DFT results

CuAuGa2Te2Se2 (C2) / r2SCAN+rVV10 / enthalpy of formation: -0.34 eV/atom
TbInGe2O7 (C2) / r²SCAN / enthalpy of formation: -2.34 eV/atom